{"formula": "Ba3SrZnAu", "sg": "Pmm2", "xc": "PBEsol", "remark": "doubtful: the cell and its end members may not have kept one structure", "energy of mixing ΔE_mix (reference states: Sr4ZnAu and Ba4ZnAu, both in space group P4/mmm) [meV/atom]": -1.988}